HSE06 run on near-interface F-decorated C_Si defect in the polar-face SiO₂/4H-SiC stack, 5.8 Å into the 4H-SiC from interface 1, the Si face, (0001), of 4H-SiC against SiO2 (remark: one site in one model; not checked against measurements) finished: passivation reaction energy Er w.r.t. F₂ molecules, with the Fermi energy at the centre of the 4H-SiC band gap (negative values exothermic) = 1.09 eV, ΔE_pass for HF → 1/2 H₂ passivation (exothermic < 0), EF at midgap of 4H-SiC = 4.00 eV
r²SCAN run on Si dangling bond (Si_3≡Si•) with added F near the HfSiO₄/Si(001) interface, 0.7 Å into the Si from interface 1, the upper (001) face of Si against HfSiO4 (remark: one site in one model; the site was built around H, so may be tight; a lower structure may be missing; not checked against measurements) finished: passivation energy E_pass vs. molecular F₂ (EF = Ev + Eg/2 of Si, exothermic if negative) = -4.74 eV, ΔE_pass (from HF, 1/2 H₂ released, EF at Si midgap, negative if exothermic) = -1.93 eV